DFT results

Sr3Ga2P4 in C2/c, monoclinic by derived from first-order quasi-harmonic phonons in HSE06 (with r2SCAN's k-mesh correction) => thermoelastic relaxation strength at room temperature (HSE06) 13.87 parts per thousand
Sb4O5Br2 in P21/c, monoclinic by r2SCAN+rVV10 => modulus of elasticity in shear 19 GPa, Young's modulus E 48 GPa
SrBi2Te4 in R-3m, rhombohedral by HSE06 => calculated smallest direct gap 1.00 eV
Cs2Mg3Te4(001) surface in Ibam, orthorhombic by r2SCAN+rVV10 => surface formation energy 0.30 J/m²
Sr2CuFeO3S in P4/nmm, tetragonal by Meep, on r2SCAN with the gap of HSE06 => dense L/S contrast of the mask 100 %, reticle-induced offset in best focus between two pitches 13.7 nm
1T-PtSe2 in P-3m1 by Meep, on r2SCAN+D4 => WGP extinction ratio at 248 nm 19.7 dB, TM transmittance of the wire-grid polarizer at 248 nm 48 %
TiGe2O6 in P42/mnm, tetragonal, temperature: 300 by Boltzmann equation in r2SCAN+U => average lattice thermal conductivity at room temperature from the Boltzmann transport equation with r2SCAN+U 19.55 W/mK, κ_lat along the lowest-conductivity axis (T = 300 K, BTE, r²SCAN+U) 17.85 W/mK, κ_L,max/κ_L,min at room temperature from the r²SCAN+U phonon BTE 1.29, mean relative phonon linewidth at room temperature (BTE, r2SCAN+U) 1.49 %, coherence fraction κ_C/κ_L at room temperature (r2SCAN+U, BTE) 3.60 %
La5Sn2Bi2 in Cmce by GGA-PBEsol => calculated bandgap 0.00 eV
Tm3Sc2Al3O12 in Ia-3d by r²SCAN => lattice thermal conductivity κ_a at room temperature from r2SCAN BTE calculations 4.35 W/mK, κ_L along b at room temperature (r2SCAN, phonon BTE) 4.35 W/mK, c-axis lattice thermal conductivity at room temperature from the Boltzmann transport equation with r2SCAN 4.35 W/mK, Λ_50 at room temperature (phonon BTE, r2SCAN) 104.4 nm, lattice contribution to the thermal conductivity at room temperature (directional average, single isotope per element, r2SCAN + BTE) 4.40 W/mK, τ_4ph⁻¹/τ_tot⁻¹ for heat-carrying modes (r2SCAN-BTE, T = 300 K) 5.4 %
Sr3Zr2O7 in I4/mmm by r2SCANh => calculated bandgap 4.64 eV
LiCu2SbS4 in I-42m by r²SCAN => lattice thermal conductivity κ_a at room temperature from r2SCAN BTE calculations 4.66 W/mK, κ_L along b at room temperature (r2SCAN, phonon BTE) 4.66 W/mK, c-axis lattice thermal conductivity at room temperature from the Boltzmann transport equation with r2SCAN 5.05 W/mK, Λ_50 at room temperature (phonon BTE, r2SCAN) 116.0 nm, lattice contribution to the thermal conductivity at room temperature (directional average, single isotope per element, r2SCAN + BTE) 4.82 W/mK, τ_4ph⁻¹/τ_tot⁻¹ for heat-carrying modes (r2SCAN-BTE, T = 300 K) 15.7 %
Cu2CdGeTe4 in I-42m, tetragonal, temperature: 300 by Boltzmann equation in r2SCAN => directionally averaged lattice contribution to the thermal conductivity at room temperature (DFT, r2SCAN) 5.31 W/mK, smallest principal value of the lattice thermal conductivity tensor at room temperature from the Boltzmann transport equation with r²SCAN 4.60 W/mK, ratio of largest to smallest principal lattice thermal conductivity at room temperature from the phonon Boltzmann equation at the r²SCAN level 1.23, mean fractional phonon linewidth at room temperature from r²SCAN Boltzmann transport calculations 1.60 %, coherence fraction κ_C/(κ_P + κ_C) at room temperature from r2SCAN BTE calculations 1.48 %
Mo2BeB(100) surface in Amm2, orthorhombic by r²SCAN => WF 3.62 eV
ZnCrF5 in C2/c, monoclinic by HSE06 => frequency of the highest optical mode at Γ calculated with the HSE06 hybrid functional, neglecting LO–TO splitting 656 cm⁻¹, IR intensity of the strongest mode (HSE06) 670 km/mol per formula unit, volume-normalised total infrared band strength at the HSE06 level 25.21 km/mol per Å³, fraction of the total IR intensity in the strongest line (HSE06) 30 %, wavenumber of the most intense infrared band calculated with HSE06 568 cm⁻¹
rock-salt magnesium sulfide in Fm-3m, cubic by r²SCAN => density 2.67 g/cc, formation energy with respect to competing phases -843 meV per atom, cohesive energy of the solid 4.00 eV per atom; vs experimental value: density = 2.68 g/cm³ (pycnometry), cohesive energy = 185 kcal/mol, or 4.01 eV per atom (six-coordinate structure)
Pd6Te in R-3m, (11-20) surface by r²SCAN => WF 4.90 eV
CaNdB12 in Fm-3m by r2SCAN, for the best-conducting or the mean polarisation => ħω at interband Im ε = 1 (best-conducting or mean polarization) 0.43 eV, lowest plasmon energy (best-conducting or mean polarization) 1.58 eV
ScPdIn in P-62m, hexagonal by r²SCAN => modulus of elasticity in shear 35 GPa, Young's modulus E 94 GPa
NaTlO2 in R-3m, rhombohedral, nonmagnetic calculation by r2SCAN+U => calculated bandgap 1.05 eV
ordered Sn0.5Ge0.5O2 in Cmmm, orthorhombic by HSE06 => calculated smallest direct gap 2.97 eV, calculated energy gap including spin-orbit interaction 2.97 eV
Pt3Si in C2/m by r²SCAN => density 17.10 g/cc, formation energy with respect to competing phases 72 meV per atom, cohesive energy of the solid 5.94 eV per atom, density of states at the Fermi level 0.16 per eV per atom; vs experimental value: density = 17.56 g/cm³ (α, low-temperature, GePt3 type)
Sr4SnN4 in P-1, triclinic by Boltzmann equation in r2SCAN+rVV10 => coherence fraction κ_C/(κ_P + κ_C) at room temperature from r2SCAN BTE calculations 12.13 %, ratio of largest to smallest principal lattice thermal conductivity at room temperature from the phonon Boltzmann equation at the r²SCAN level 1.31, smallest principal value of the lattice thermal conductivity tensor at room temperature from the Boltzmann transport equation with r²SCAN 2.62 W/mK, mean fractional phonon linewidth at room temperature from r²SCAN Boltzmann transport calculations 2.84 %, Tr(κ_L)/3 at room temperature from DFT (r2SCAN) and the Boltzmann transport equation 2.92 W/mK
PbSe2 in P-3m1 by r2SCAN+rVV10 => net spin moment 0.00 μB per atom
Sc3MgNi4 in R-3m, rhombohedral by r²SCAN => formation energy per atom -0.39 eV per atom